silicon (100)-(2×1) whose dimers each hold one OH and one hydrogen, all OH on the same side of the row, after 0.8 OH per nm² are replaced by chlorine, surface unit cell of 1.18 nm² by r²SCAN+rVV10 (remark: from a provisional projection) -> mean Cl-Si ICOHP (added Cl bonded to 1 Si) -6.73 eV, mean Cl-Si bond order ICOBI (added Cl bonded to 1 Si) 0.85
initially bare β-Si3N4(10-10), after replacing 4.5 N per nm² by 3 Cl each, 1.32 nm² cell by r²SCAN+rVV10 (remark: a rebuilt layer, which a real surface needn't reach; from a provisional projection) -> mean Cl-Si ICOHP (added Cl bonded to 1 Si) -7.78 eV, mean Cl-Si bond order ICOBI (added Cl bonded to 1 Si) 0.89
a-SiO2 with free OH groups (restructured, HCl uptake of 0.7 molecules nm⁻²), surface unit cell of 1.45 nm² by r²SCAN+rVV10 (remark: a rebuilt layer, which a real surface needn't reach; from a provisional projection; one patch of a glass that a learned potential made) -> mean Cl-Si ICOHP (added Cl bonded to 1 Si) -8.22 eV, mean Cl-Si bond order ICOBI (added Cl bonded to 1 Si) 0.91